[GGA-PBEsol] supported Ir_2 cluster on bare TiC(100), putative global minimum, unreacted with the surface (remark: the same calculation in r2SCAN+rVV10 missed its lab check): binding energy per atom against isolated adatoms (positive if bound) = 0.52 eV, energy to detach one atom as an isolated adatom = 1.05 eV, energy per atom relative to the bulk metal = 1.91 eV, binding energy per atom against free atoms (positive if bound) = 6.47 eV
[rev-vdW-DF2] supported Ru_4 cluster on bare AlN(10-10), putative global minimum, unreacted with the surface (remark: the same calculation in r2SCAN+rVV10 missed its lab check; a larger cell may hold a lower, longer shape): binding energy per atom against isolated adatoms (positive if bound) = 1.32 eV, energy to detach one atom as an isolated adatom = 2.57 eV, energy per atom relative to the bulk metal = 2.27 eV, binding energy per atom against free atoms (positive if bound) = 4.89 eV, energy to split into adsorbed clusters of 2 and 2 atoms = 1.58 eV